DFT results

Task: estimate the PBEsol result for Sn$_\text{Sb}$ in GaSb (sublattice concentration 1/16).
Answer: lattice constant a 6.108 Å, mean distance from the doped site to its 4 nearest neighbours 2.603 Å and change in volume per atom -0.220 %

Q: What does PBEsol give for trigonal CdHg$_{2}$S$_{3}$ [P3m1]?
A: The lattice constant a is 4.153 Å and the lattice constant c is 10.16 Å.

Task: estimate the PBEsol result for Sb$_\text{W}$ in hexagonal ordered W$_{0.5}$Mo$_{0.5}$N [P6$_{3}$/mmc] (sublattice concentration 1/8).
Answer: lattice constant a 2.859 Å, lattice constant c 11.46 Å, mean distance from the doped site to its 6 nearest neighbours 2.306 Å and change in volume per atom 2.335 %

Q: What does PBEsol give for Hf$_\text{Ta}$ in monoclinic TiTaGe$_{2}$Si$_{2}$ [C2] (sublattice concentration 1/6)?
A: The lattice constant a is 4.894 Å, the lattice constant b is 8.430 Å, the lattice constant c is 4.991 Å, the mean distance from the doped site to its 14 nearest neighbours is 2.901 Å and the change in volume per atom is 0.792 %.

Task: estimate the r2SCAN result for Mn$_\text{Al}$ in hexagonal AlTlS$_{2}$ [P6$_{3}$/mmc] (sublattice concentration 1/8).
Answer: lattice constant a 3.579 Å, lattice constant c 14.98 Å, mean distance from the doped site to its 6 nearest neighbours 2.473 Å and change in volume per atom 0.279 %

Q: What does rev-vdW-DF2 give for tetragonal Fe$_{2}$AsCl [P4mm]?
A: The lattice constant a is 3.439 Å, the lattice constant c is 6.002 Å, the density is 5.194 g/cm³, the mean distance to the nearest neighbour is 2.423 Å and the mean spacing of the layers is 6.002 Å.

Task: estimate the PBEsol result for trigonal ordered Ga$_{0.5}$Al$_{0.5}$P [P3m1].
Answer: lattice constant a 3.848 Å and lattice constant c 6.333 Å

Task: estimate the rev-vdW-DF2 result for As substituting for Se in SiSe2 [C2/c] (1 in 24).
Answer: lattice constant a 11.17 Å, lattice constant b 5.911 Å, lattice constant c 5.900 Å, mean distance from the doped site to its 2 nearest neighbours 2.370 Å and change in volume per atom -0.461 %